Simulation summary

At the r²SCAN+rVV10 level, a free-standing (211) slab of antipolar orthorhombic (Pbca) Hf0.5Zr0.5O2 with 5 cation layers (indexed on a 10.0 × 5.2 × 5.1 Å cell, Hf and Zr in alternate planes, in-plane lattice relaxed, with areas as cut, bare) (remark: not checked against measurements) shows an algebraically smaller principal in-plane strain from the bulk lattice, tensile positive of -1.33 %, a first principal in-plane strain εI vs. bulk (positive = tensile) of -1.17 % and a stabilisation from relaxing the in-plane cell of 13.4 meV per cation.